Computed values

MEAM (force field) run on (110) Ni₃V₂ surface (Cmcm), 8.3 Å thick layer finished: surface energy = 2.3 J/m2
DFT (r2SCAN) run on (101) t-hafnia surface, 11.7 Å thick layer finished: surface energy = 1.3 J/m2
SG4 run on (110) InAgAuCa surface (F4̄3m), 4.9 Å thick layer finished: surface energy = 0.7 J/m2
MACE-MPA-0+D3(BJ) (machine-learned potential) run on (001) barium indate surface (C2/m), 5.9 Å thick layer finished: surface energy = 1.3 J/m2
MACE-MPA-0 (machine-learned potential) run on (100) IrTaO₄ surface (C2/m), 5.9 Å thick layer finished: surface energy = 0.9 J/m2
PET-OMAD-S (machine-learned potential) run on (010) LiC₂HO₂ surface (P1̄), 9.4 Å thick layer finished: surface energy = 0.3 J/m2
DFT (r2SCAN) run on (110) cadmium sulphide surface (P4₂/mnm), 17.5 Å thick layer finished: surface energy = 1.2 J/m2
DFT (r2SCAN) run on (100) CdMg₂S₂Se surface (Cmc2₁), 18.5 Å thick layer finished: surface energy = 0.6 J/m2
hybrid DFT (HSE06) run on (100) orthorhombic yttrium nickelate perovskite surface, 11.0 Å thick layer (remark: doubtful: it includes the strain energy of another functional's geometry) finished: surface energy = 1.1 J/m2
r2SCAN+rVV10 run on (112̄0) PdSrF₆ surface (R3̄m), 14.5 Å thick layer finished: surface energy = 0.4 J/m2
DFT (PBEsol) run on (101̄0) VMgN₂ surface (R3̄m), 4.2 Å thick layer finished: surface energy = 3.2 J/m2
r2SCAN+SOC run on Np (Pnma), (001) surface, 5.9 Å film (remark: doubtful: it includes the strain energy of another functional's geometry) finished: surface energy = 2.5 J/m2
GAM run on (100) In₂TeMoO₈ surface (Cmmm), 10.1 Å thick layer (remark: doubtful: it includes the strain energy of another functional's geometry) finished: surface energy = 1.2 J/m2
DFT (PBEsol) run on HfAuAl (P-6m2), (11-20) surface, 6.6 Å film finished: surface energy = 1.9 J/m2
r2SCAN+SOC run on (101̄0) Ga₂Au₂MgSr surface (P3̄m1), 3.9 Å thick layer (remark: doubtful: it includes the strain energy of another functional's geometry) finished: surface energy = 1.1 J/m2
PET-OMat-S (machine-learned potential) run on Ti2WMoC4 (R3m), (11-20) surface, 7.6 Å film finished: surface energy = 2.6 J/m2
PET-MAD-S 1.6 (machine-learned potential) run on (110) PbRa₂TeO₆ surface (Fm3̄m), 6.2 Å thick layer finished: surface energy = 0.6 J/m2
DFT (r2SCAN) run on (100) ZnHg₂Cd₂Se₅ surface (I4̄m2), 8.5 Å thick layer finished: surface energy = 0.3 J/m2
DFT (PBEsol) run on Ti4SiC2As (P-6m2), (11-20) surface, 4.6 Å film finished: surface energy = 2.5 J/m2
hybrid DFT (HSE06) run on (110) ytterbium hexaboride surface (Pm3̄m), 14.5 Å thick layer (remark: doubtful: it includes the strain energy of another functional's geometry) finished: surface energy = 3.4 J/m2
BLYP run on Hf5In3 (P4/mmm), (110) surface, 6.5 Å film (remark: doubtful: it includes the strain energy of another functional's geometry) finished: surface energy = 1.2 J/m2
DFT (PBEsol) run on (100) AlAg₂ surface (C2/m), 9.9 Å thick layer finished: surface energy = 1.2 J/m2
hybrid DFT (HSE06) run on (010) AlAu surface (Pnma), 5.3 Å thick layer (remark: doubtful: it includes the strain energy of another functional's geometry) finished: surface energy = 1.1 J/m2
optB88-vdW run on (010) AlCo₃Mn₂ surface (Cmmm), 11.9 Å thick layer (remark: doubtful: it includes the strain energy of another functional's geometry) finished: surface energy = 3.0 J/m2
hybrid DFT (HSE06) run on (001) VGe₂O₆ surface (C2/c), 10.4 Å thick layer (remark: doubtful: it includes the strain energy of another functional's geometry) finished: surface energy = 1.4 J/m2
DFT (r2SCAN) run on CeCoGe3 (I4mm), (100) surface, 10.6 Å film finished: surface energy = 1.1 J/m2
r2SCAN+D4+SOC run on Ba3Au (R-3m), (11-20) surface, 6.9 Å film finished: surface energy = 0.4 J/m2
DFT (PBEsol) run on Au3Sn2Sb (C2/c), (010) surface, 8.5 Å film finished: surface energy = 0.8 J/m2
r2SCAN+SOC run on (101̄0) AlInPt₄Y₂ surface (P3̄m1), 3.8 Å thick layer (remark: doubtful: it includes the strain energy of another functional's geometry) finished: surface energy = 1.9 J/m2
r2SCAN+D3(BJ)+SOC run on (110) CuIr₂Sc₃ surface (P4/mmm), 4.4 Å thick layer (remark: doubtful: it includes the strain energy of another functional's geometry) finished: surface energy = 1.9 J/m2
mBEEF run on (100) Al₂In₃AsSb₄ surface (C2), 19.8 Å thick layer (remark: doubtful: it includes the strain energy of another functional's geometry) finished: surface energy = 0.7 J/m2
rMS-RPBEl run on (100) BiZr surface (P4/nmm), 11.9 Å thick layer (remark: doubtful: it includes the strain energy of another functional's geometry) finished: surface energy = 1.2 J/m2